First-principles data

clean ruthenium (0001) surface, 2,2,6,6-tetramethyl-3,5-heptanedione (enol) adsorbed, in-plane cell area 1.57 nm² by r2SCAN+rVV10 → supercell dipole moment change due to adsorption, positive when the positive end points to the vacuum 0.88 e Å, adsorption-induced change in work function, ΔW -1.04 eV, zero-point energy correction to the adsorption energy -0.15 eV, harmonic adsorption entropy at 250 °C and 1 bar -236 J/(mol K)